DFT results

| compound | symmetry | functional | enthalpy of formation [eV atom⁻¹] |
|---|---|---|---|
| trigonal Al$_2$VSe$_4$ | P$\bar{3}$m1 | r²SCAN+rVV10 | -1.01 |